{"compound": "In2NAs", "space_group": "Pmc21", "system": "on the lattice of In2NP", "method": "r2SCAN", "mean distance to the nearest neighbour [Å]": 2.262, "mean distance from the As site to its 4 nearest neighbours [Å]": 2.566}